Calculated properties

LuHS (P4/nmm, #129) | r2SCAN+D4 | minimum splitting between the top two valence bands near the VBM 0.63 eV | hole effective mass in the lightest direction 0.35 m_0 | largest principal effective mass of holes 2.26 m_0 | splitting between the top two valence bands at the VBM 0.72 eV